DFT results

crystal; system; functional; remark; result
the aqueous oxidation of the Ge-Si bond of GeH(GeH3)(SiH3)-SiH3 (a cluster model of SiGe) by H2O2; 3 further explicit waters, etchant at 1 mol/L, multistep oxidation; r²SCAN-D4/SMD//B3LYP-D4; "this method missed its lab check; no saddle was found, so a constrained structure stands in for it"; Gibbs energy of the first transition state relative to the separated reactants (Si-O forms, Ge-Si breaks and 2 H transfers, 25 °C) 106.5 kJ/mol
cleavage of the Si–Br bond by water, assisted by HF, in the SiH2(SiH3)–Br cluster model of halogen-etched silicon in aqueous solution; 1 M etchant, 3 more waters treated explicitly, associative channel; ωB97M-V/C-PCM//B3LYP-D4; "this method missed its lab check; no saddle was found, so a constrained structure stands in for it"; first transition-state free energy referenced to the reactants at infinite separation (silicon–oxygen bond formation, 25 °C) 35.9 kJ mol⁻¹
Si–H oxidation in SiH(GeH3)2–H (SiGe cluster model) by H2O2(aq); stepwise oxidative pathway, 1 M etchant, 3 added explicit waters; PBE0-D3(BJ)/SMD//B3LYP-D4; "this method missed its lab check; in ωB97M-V/SMD it lies below a neighboring minimum, so is no barrier from that side"; free energy of activation from the separated reactants to the first transition state at 25 °C (Si–O bond formation with 2 hydrogen transfers) 94.4 kJ mol⁻¹
Si-N bond breaking in silicon nitride (modeled by the cluster Si(NH2)3-NHSiH3) by an aqueous etchant of HF plus H3PO4; associative mechanism, 3 additional explicit waters, preformed etchant complex at 1 mol/L; ωB97M-V/SMD//B3LYP-D4; "this method missed its lab check; the vibrations don't confirm a saddle"; first transition-state free energy referenced to the reactants at infinite separation (silicon–fluorine bond formation, 25 °C) 5.8 kJ mol⁻¹
reaction SiH2(OH)-SiH3 + HF (Si-Si cleavage, aqueous, Si cluster model); 1 M etchant, 3 more waters treated explicitly, associative channel; LC-ωPBE-D3(BJ)/SMD//B3LYP-D4; "this method missed its lab check; in ωB97M-V/SMD it lies below a neighboring minimum, so is no barrier from that side"; "free energy of activation from the separated reactants to the first transition state at 25 °C (Si–F bond formation with 2 hydrogen transfers) 53.3 kJ mol⁻¹; G_rel of the 3rd TS (3 H transfers, T = 25 °C, separated reactants as reference) 88.5 kJ mol⁻¹"
wet-etch reaction in which OH⁻(aq) breaks the Si-Si bond of silicon native oxide modeled as a SiH(OSiH3)2-SiH3 cluster; 1 M etchant, 3 more waters treated explicitly, associative channel; ωB97M-V/SMD//B3LYP-D4; "this method missed its lab check; in ωB97M-V/SMD it lies below a neighboring minimum, so is no barrier from that side"; "Gibbs free energy of the first transition state (Si-O bond formation and H transfer) relative to the separated reactants at 25 °C 35.7 kJ mol⁻¹; relative Gibbs energy of the third transition state (hydrogen transfer, 25 °C, separated reactants = 0) -21.6 kJ mol⁻¹"
Ge–Ge bond-breaking reaction of NH4⁺/HF2⁻ with GeH2(GeH3)-GeH3, a cluster model for germanium, in water; direct mechanism with no adduct intermediate, 3 additional explicit waters, preformed etchant complex at 1 mol/L; ωB97M-V/SMD//B3LYP-D4; "this method missed its lab check; no saddle was found, so a constrained structure stands in for it; in ωB97M-V/SMD it lies below a neighboring minimum, so is no barrier from that side"; "Gibbs energy of activation Δ‡G at 25 °C for step 1 (germanium–fluorine bond formation, germanium–germanium bond cleavage and hydrogen transfer) referenced to the separated reactants 149.6 kJ mol⁻¹; relative free energy of TS2 at 25 °C (Ge-F bond formation, separated reactants taken as zero) 149.8 kJ mol⁻¹"
aqueous cleavage of the Sb-O bond of Sb(OH)2-OSb(OH)2 (a cluster model of the native oxide of a III-V compound of Sb) by HF with H3O⁺; associative mechanism, 3 additional explicit waters, preformed etchant complex at 1 mol/L; LC-ωPBE-D3(BJ)/SMD//B3LYP-D4; "this method missed its lab check; no saddle was found, so a constrained structure stands in for it"; "Gibbs free energy of the first transition state (Sb-F bond formation and H transfer) relative to the separated reactants at 25 °C 19.7 kJ mol⁻¹; Gibbs free energy of TS3 (Sb-O bond cleavage) relative to the separated reactants at 25 °C -4.0 kJ mol⁻¹"
Ge-O bond breaking by H2O2(aq), without O-O scission, in GeO2 modeled as a GeF3-OGe(OH)3 cluster; 1 M etchant, 3 more waters treated explicitly, associative channel; r²SCAN-D4/SMD//B3LYP-D4; "this method missed its lab check; no saddle was found, so a constrained structure stands in for it; in ωB97M-V/SMD it lies below a neighboring minimum, so is no barrier from that side"; first transition-state free energy referenced to the reactants at infinite separation (germanium–oxygen bond formation, 25 °C) 15.9 kJ mol⁻¹
F⁻-induced Si–O bond scission in the SiO2 model cluster Si(OH)F2-OSiH3 in water; 1 M etchant, 6 more waters treated explicitly, associative channel; ωB97M-V/C-PCM//B3LYP-D4; "this method missed its lab check; in ωB97M-V/SMD it lies below a neighboring minimum, so is no barrier from that side"; "first transition-state free energy referenced to the reactants at infinite separation (silicon–fluorine bond formation, 25 °C) 12.1 kJ mol⁻¹; relative Gibbs energy of the third transition state (hydrogen transfer, 25 °C, separated reactants = 0) 28.9 kJ mol⁻¹; TS4 Gibbs energy ΔG referenced to the separate reactants at 25 °C (transfer of hydrogen) 27.1 kJ mol⁻¹"
the aqueous oxidation of the Si-Ge bond of Si(GeH3)F2-GeH3 (a cluster model of SiGe) by HO2⁻; 3 further explicit waters, etchant at 1 mol/L, multistep oxidation; ωB97M-V/SMD//B3LYP-D4; "this method missed its lab check; no saddle was found, so a constrained structure stands in for it; in ωB97M-V/SMD it lies below a neighboring minimum, so is no barrier from that side"; first transition-state free energy referenced to the reactants at infinite separation (silicon–oxygen bond formation, 25 °C) 19.9 kJ mol⁻¹
Si–O bond scission in aqueous SiF3-OSiH3, a molecular model of SiO2, by H2O with the aid of NH3; 1 M etchant, 3 more waters treated explicitly, associative channel; LC-ωPBE-D3(BJ)/SMD//B3LYP-D4; "this method missed its lab check; no saddle was found, so a constrained structure stands in for it; in ωB97M-V/SMD it lies below a neighboring minimum, so is no barrier from that side"; first transition-state free energy referenced to the reactants at infinite separation (silicon–oxygen bond formation, 25 °C) 30.9 kJ mol⁻¹